DFT results

rutile SnO2 in P42/mnm, vacancy of O, charge +1, spin 1/2, about C2v symmetry, nucleus: Sn with 6 O at 2.05 to 2.12 Å, 3.71 Å from the atom with the most spin / r2SCAN on HSE06 geometries / Voronoi atomic spin population ρ 0.013 electrons
GaN, nearest-neighbor Fe$_\text{Ga}$–V$_\text{N}$ pair, charge +1, spin 5/2, about Cs symmetry, nucleus: Fe with 3 N at 1.93 to 1.94 Å, part of the defect and with the most spin / DD-PBE0 on HSE06 geometries / Voronoi atomic spin population ρ 4.003 electrons
sinoite (Si$_2$N$_2$O), nearest-neighbor V$_\text{N}$–H$_\text{i}$ pair, charge +1, spin 1/2, about C1 symmetry, nucleus: Si with 1 O at 1.66 Å and 3 N at 1.71 to 1.72 Å, 3.1 Å from the atom with the most spin / DD-PBE0 on HSE06 geometries (remark: this charge is never the stable one) / Voronoi atomic spin population ρ 0.005 electrons
HfSiO$_4$ in I4$_1$/amd, No. 141, nearest-neighbor V$_\text{O}$–H$_\text{i}$ pair, charge 0, spin 1/2, about Cs symmetry, nucleus: Hf with 7 O at 2.10 to 2.31 Å and 1 H at 2.33 Å, 3.66 Å from the atom with the most spin / PBEsol on HSE06 geometries (remark: this charge is never the stable one) / Voronoi atomic spin population ρ 0.188 electrons
beta-Si3N4 in P63/m, O on N's site next to P on Si's site, charge +1, spin 1/2, on the N site with 3 Si at a mean 1.73 Å, about Cs symmetry, nucleus: Si with 4 N at 1.71 to 1.79 Å, 2.76 Å from the atom with the most spin, mean of 2 alike / HSE06 (remark: this charge is never the stable one) / Voronoi atomic spin population ρ 0.002 electrons / s-orbital spin population in the atom's PAW sphere 0.001 electrons / net p-electron spin within the atom's projector augmented-wave sphere 0.001 electrons / d contribution to the site's PAW-sphere spin magnetisation 0.001 electrons
Si, point defect Ta$_\text{i}$, charge 0, spin 1/2, about C3v symmetry, nucleus: Si with 4 Si at 2.32 to 2.35 Å, 4.84 Å from the atom with the most spin / DD-PBE0 on HSE06 geometries (remark: sensitive to the k-mesh) / Voronoi atomic spin population ρ 0.030 electrons
monoclinic HfO$_2$, point defect Cu$_\text{Hf}$, charge -1, spin 1, about C1 symmetry, nucleus: Cu with 6 O at 1.92 to 2.31 Å, part of the defect and with the most spin / DD-PBE0 on HSE06 geometries (remark: the ground state is unsure) / Voronoi atomic spin population ρ 1.016 electrons
anatase TiO$_2$ in I4$_1$/amd, No. 141, point defect Fe$_\text{Ti}$, charge -2, spin 2, about D2d symmetry, nucleus: Ti with 6 O at 1.83 to 2.00 Å, 3.75 Å from the atom with the most spin, mean of 4 alike / DD-PBE0 on HSE06 geometries / Voronoi atomic spin population ρ 0.003 electrons
ZrHfO$_4$ in Pc, No. 7, point defect Ti$_\text{Hf}$, polar orthorhombic phase, Hf and Zr in alternate (001) planes, charge -1, spin 1/2, about C1 symmetry, nucleus: Hf with 7 O at 2.04 to 2.30 Å, 3.75 Å from the atom with the most spin / r2SCAN on HSE06 geometries / Voronoi atomic spin population ρ 0.002 electrons
monoclinic ZrO$_2$ in P2$_1$/c, No. 14, point defect F$_\text{O}$, charge 0, spin 1/2, on the O site with 3 Zr at a mean 2.09 Å, about C1 symmetry, nucleus: Zr with 7 O at 2.06 to 2.29 Å, 5.73 Å from the atom with the most spin / PBEsol on HSE06 geometries / Voronoi atomic spin population ρ 0.014 electrons
alpha-quartz SiO$_2$ in P3$_2$21, No. 154, nearest-neighbor P$_\text{Si}$–V$_\text{O}$ pair, charge 0, spin 1/2, about C1 symmetry, nucleus: Si with 3 O at 1.64 Å, with the most spin / DD-PBE0 on HSE06 geometries / Voronoi atomic spin population ρ 0.428 electrons
4H-SiC in P63mc, F on C's site next to interstitial O, 4H polytype, charge 0, spin 1/2, on the quasi-cubic site of C, about Cs symmetry, nucleus: Si with 1 F at 1.77 Å and 3 C at 1.84 to 1.85 Å, with the most spin, mean of 2 alike / PBEsol on HSE06 geometries (remark: probably depends on the cell's size) / Voronoi atomic spin population ρ 0.125 electrons